Compound, Symmetry, Theory, Result
promethium palladium antimonide (PmPdSb), F-43m, r²SCAN+rVV10, mean atomic volume 24.6 A^3/atom
francium sodium chromium hydride (Fr2NaCrH6), P-3m1, r2SCAN, electron density-of-states effective mass 1.8 m_0; NC (300 K) 5.8e+19 cm⁻³; ΔE to next CB (same spin) 0.24 eV; hole DOS mass mdh 28 m_0; NV (300 K) 3.6e+21 cm⁻³; energy separation to the next valence band of the same spin 0.00 eV
intermetallic Y6Ru5Pt, Immm, r2SCAN, elastic tensor component C11 185 GPa; elastic tensor component C12 77.0 GPa; elastic tensor component C13 98.7 GPa; elastic tensor component C22 207 GPa; elastic tensor component C23 76.8 GPa; elastic tensor component C33 186 GPa
strontium manganese hafnium selenide (Sr2MnHfSe5), Cmc21, r²SCAN+rVV10, Vzz at the Mn nucleus 5.11 ×10²¹ V/m²; asymmetry parameter η of the Mn EFG tensor 0.68; Mn quadrupolar coupling constant CQ (absolute value) 40.7 MHz; max. NQR freq. (Mn) 11.4 MHz; Vzz at the Hf nucleus -15.7 ×10²¹ V/m²; asymmetry parameter η of the Hf EFG tensor 0.29